DFT results

Calculations on the step acac → CH3C(O)CHC(CH2)O + H with all species adsorbed on molybdenum (321) (acac: acetylacetonate) with harmonic transition-state theory on rev-vdW-DF2 (remark: this method missed its lab check on barriers) yield a log10 k_fwd (s⁻¹) at 200 °C of 10.0, a log10 k_fwd (s⁻¹) at 300 °C of 10.5, a log10 k_fwd (s⁻¹) at 400 °C of 10.9 and a log10 kb (s⁻¹ per site, unit coverages) at 300 °C of 4.2.

Calculations on an O atom (bonded to 2 In and 1 Zn at 2.01 to 2.05 Å) in a-InGaZnO4 model prepared by cooling at 270 K/ps (quenched sample no. 5, free of defects) with r2SCAN with semicore states (remark: such values missed their lab check; a learned potential made the glass; the sign means little, as η is near 1) yield a nuclear quadrupole coupling constant C_Q of ¹⁷O of -4.09 MHz.

With PBE0-D3(BJ), we obtain for gaseous SrMe2 a Sr-C bond distance, center to ligand of 2.516 angstrom, an intrinsic atomic orbital charge on the central Sr of 1.65 e and a central-atom Sr charge from Bader charge analysis of 1.49 e.

With r2SCAN-D4//ωB97X-D3(BJ), we obtain for the gas-phase dissociative ionization e⁻ + TiCp(OH) → TiCp + OH⁺ + 2 e⁻ (remark: not checked against measurements; a ground state's spin is unsure) a thermodynamic threshold energy at 0 K of 18.45 eV.

With optB88-vdW//r2SCAN+rVV10, we obtain for SnCl4 adsorbed on amorphous Al2O3 with 7.2 OH per nm² (1.11 nm² cell) (remark: not checked against measurements; one patch of a glass that a learned potential made; the slab has a lower form) a non-dissociative adsorption energy (negative if bound) of -1.49 eV.

With DFT-r2SCAN, we obtain for the (10-11)[1-210] symmetric tilt grain boundary in hcp Re (remark: this method missed its lab check) a grain boundary formation energy of 0.353 J/m^2 and an interfacial excess volume per unit area of 0.03 angstrom.

Calculations on a C atom (in C10H9Ru; bonded to H and 2 C, and to 2 Ru of the surface; one of 2 alike) of reacted RuCp2 (split into C10H9Ru (on Ru) and H (on Ru)) on clean Ru(0001) (coverage 0.99 × 10¹⁴ cm⁻²) with PBEsol ΔSCF on r2SCAN+rVV10 geometries (remark: not checked against measurements; other products may be lower) yield a C 1s XPS chemical shift vs. C bonded to H, 2 C and Ru in RuCp2 vapor with the work function of the adsorbate-free surface added of -0.33 eV.

With transition-state theory on rev-vdW-DF2//r2SCAN+rVV10, we obtain for the reaction Hf(NEtMe)4 → HfC12H32N4(H)* (in which the surface's O-H bond parts, with what it took from the surface in brackets; Hf(NEtMe)4 = tetrakis(ethylmethylamido)hafnium) at a full inhibitor layer of butanethiol (bound by BuSH + OH* → C4H9S* + H2O; 3.3 per nm²), less one molecule per cell, on a-HfO2 with an OH site density of 6.7 sites/nm² (at a gas pressure of 10 Pa, in a 1.19 nm² simulation cell) (remark: not checked against measurements; from a constrained structure, not a true saddle; one patch of a glass that a learned potential made; with estimated vibrations) a log10(k/s⁻¹) from the adsorbed state at 250 °C of 7.6.

With transition-state theory with Eckart tunneling on CCSD(T)//ωB97X-D3(BJ), we obtain for the gas-phase ligand-exchange reaction IrCl3 + Si2H6 → IrHCl2 + SiH3SiH2Cl (remark: not checked against measurements; in ωB97M-V at 300 °C it's limited by collisions, so only an upper bound; overstated, as the saddle lies below the reactants; strong spin-orbit coupling is left out; its basis overbinds saddles with such heavy atoms, so the barrier is probably too low) a log10(k∞/cm³ molecule⁻¹ s⁻¹) at 100 °C of -9.5, a log10(k∞/cm³ molecule⁻¹ s⁻¹) at 200 °C of -9.5, a log10(k∞/cm³ molecule⁻¹ s⁻¹) at 300 °C of -9.4 and a log10(k∞/cm³ molecule⁻¹ s⁻¹) at 400 °C of -9.4.

With DFT-HSE06, we obtain for interstitial B in beta-Ga2O3 (C2/m) (in the lowest form on its migration path) (remark: a rival form or path lies close; not checked against measurements) a lowest eigenvalue of the elastic dipole tensor in charge state +3, with the Fermi level at the VBM (positive for lattice expansion) of 3.7 eV, an intermediate principal value of the force dipole tensor (elastic dipole, positive for dilation of the crystal) in the +3 charge state, EF at the valence band top of 13.6 eV and a largest principal elastic dipole component, q = +3, Fermi level referenced to and set at the VBM (positive sign for lattice dilation) of 15.6 eV.

Calculations on a Fe interstitial defect (Fe_i) in c-indium(III) oxide with DD-RSH-CAM (remark: this charge state isn't settled) yield a nearest-neighbour Fe–O distance, charge state +4 of 1.94 angstrom, a nearest-neighbour Fe–O distance, charge state +3 of 1.95 angstrom and a nearest-neighbour Fe–O distance, charge state +2 of 2.00 angstrom.

Calculations on a B atom (in B2H5; bonded to 3 H and B, and to Si and Ni of the surface) of reacted B2H6 (split into B2H5 (on Ni and Si) and H (on Si)) on pristine (010) facet of Pnma NiSi (smallest lattice constant b) (coverage 0.89 × 10¹⁴ cm⁻²) with r2SCAN on r2SCAN+rVV10 geometries (remark: the thin slab distorts; the surface is metastable, as it has a lower form; other products may be lower) yield a Bader atomic charge q(B) in the electronic ground state of 0.66 e, an atoms-in-molecules (AIM) charge on B with the core vacancy present and its charge counted of -0.72 e and a Bader electrons gained by the adsorbate upon core-hole creation (overestimates the charge transfer) of 0.96.

With ωB97M-V without VV10//ωB97X-D3(BJ), we obtain for gaseous Ru(dmbd)(CO)2 (name: dicarbonyl(2,3-dimethylbutadiene)ruthenium) a total dipole moment of 3.09 D.

With r2SCAN+rVV10, we obtain for polar orthorhombic (Pca21) ZrO2 with Ca on 3.12% of the cation sites and compensating vacancies on 1.56% of the O sites (clamped to the polar phase's (001) plane at -3% biaxial strain, in its own lowest orientation, one quasi-random Zr31CaO63 cell) (remark: not checked against measurements) a calculated bandgap (counting any defect levels) of 4.0 eV.

Calculations on gaseous SeH(SiH3)⁺ (doublet, cation of: hydrido(silyl)selenium) with ωB97X-D3(BJ) yield a center–ligand internuclear distance R(Se–H) of 1.474 angstrom, a r(Se-Si) of 2.395 angstrom and a bond angle ∠(H–Se–Si) of 94 deg.

Calculations on a Zr interstitial defect (Zr_i) in diamond cubic silicon (Fd-3m, cubic) (total magnetization (μB): 2 for q = +2, 3 for q = +1) with DFT-HSE06 (remark: the spin is unsure; such energies were too low in their lab check) yield a vertical emission energy for radiative electron capture at charge state +2 of 0.80 eV, a vertical excitation energy from the defect level to the CBM, initial charge state +1 of 0.95 eV, a vertical emission energy for radiative hole capture at charge state +1 of 0.19 eV and a vertical hole photoionization energy of the defect in charge state +2 of 0.34 eV.

Calculations on substitutional P on the O site (P_O) in A-lanthana (2d position, mixed 4 La + 3 O coordination, mean bond length 2.60 Å) with r2SCAN with HSE06 band edges (remark: a further charge may be stable; this method missed its lab check) yield a highest stable charge q of 5 e and a lowest stable charge state of -1 e.

Calculations on the aqueous cleavage of the Si-C bond of Si(OH)3-C≡CH (a cluster model of a low-k film, as made or after a plasma) by HF (with 3 extra explicit water molecules and 1 M etchant, via an associative route) with PBE0-D3(BJ)/SMD//B3LYP-D4 (remark: this method missed its lab check) yield a Gibbs free energy of activation ΔG‡ at 25 °C for the greatest climb from the reactants or any previously reached minimum of 82.6 kJ/mol and a log10 of the Eyring rate constant per bond (s⁻¹) at 25 °C and 1 M etchant of -1.7.

Calculations on an O atom (bonded to 4 Zn; 3.78 Å from the defect) at interstitial H (charge -1; as H on metal; nearest metals Zn at 1.7 Å, Zn at 1.7 Å, Zn at 1.8 Å, Zn at 2.8 Å and In at 3.2 Å) in amorphous InZnO_x (In/Zn = 1/2) with LAK on r2SCAN geometries (remark: such values missed their lab check; a learned potential made the glass; it may ionize in a larger cell; usually not the lowest form at this charge) yield a nuclear quadrupole coupling constant C_Q of ¹⁷O of -1.05 MHz.

Calculations on the jump of one host Si atom into a neighboring Si vacancy in titanium disilicide (Cmcm, orthorhombic) (2.51 Å hop between symmetry-equivalent Si sites (Wyckoff 4c, shortest bond Si–Si 2.51 Å), jump vector (0.5, 0, 0.5) in fractional coordinates) with RPBE + a wind-force scattering model (remark: the same calculation in r2SCAN missed its lab check; the scattering model may not suit this case; its sign is often wrong in transition metals) yield an electromigration wind-force coefficient K, Z*_wind × ρ, with j parallel to the jump vector (negative = force in the direction of electron flow) of -139 μΩ-cm.

With r2SCAN+rVV10, we obtain for a 3-atom Ta cluster on bare InP(110) (lowest form found, including any reaction with the surface) (remark: may include a change of the surface itself; an atom lies within the surface; it reacts with the surface, and a lower structure may well be missing) a minimum Ta-Ta interatomic distance in the cluster of 3.03 angstrom, a nearest-neighbor distance to a surface P atom of 2.32 angstrom, a net Bader charge of the cluster of 4.06 e, a μ_spin(cluster), Hirshfeld of 0.4 μ_B and a binding energy of the cluster to the surface, relative to the free cluster in the same frozen geometry (positive if bound) of 18.14 eV.

Calculations on the band of the antisymmetric Si-N stretch of N bonded to two C and two Si (mixed with the skeletal bend at Si bonded to N and three O; motion of the slab's own bonds; one mode per cell) at the reacting site after the step Hf(NEtMe)4 → Hf(NEtMe)3* + NEtMe* on bare α-quartz SiO2(0001), closed by siloxane bridges (1.4 nm² surface cell) with r2SCAN+rVV10 (remark: not checked against measurements; the product may have lower forms; less sure, as it couples to atoms that were held) yield a per-cell infrared absorption intensity for light polarized normal to the surface of 2.5 km/mol.

Calculations on the reaction MoCl5 → MoCl4* + Cl* at a full inhibitor layer of benzenethiol (bound by PhSH → C6H5* + S* + ½ H2; 2.0 per nm²), less one molecule per cell, on bare W(110) (1.48 nm² cell) with optB88-vdW//r2SCAN+rVV10 (remark: not checked against measurements) yield a ΔEr for forming the adsorbed products from the non-interacting reactants of -5.71 eV.

Calculations on Hacac adsorbed on Si-terminated MnP-type RhSi(011) (axes b < a < c) (Hacac: acetylacetone (enol)) with detailed balance with unit sticking on r2SCAN+rVV10//rev-vdW-DF2 (remark: the same calculation in rev-vdW-DF2 missed its lab check on binding energies) yield a log10 of the thermal desorption rate constant k_des in s⁻¹ at 200 °C of 1.3, a log10 of the thermal desorption rate constant k_des in s⁻¹ at 300 °C of 4.3 and a log10 of the thermal desorption rate constant k_des in s⁻¹ at 400 °C of 6.3.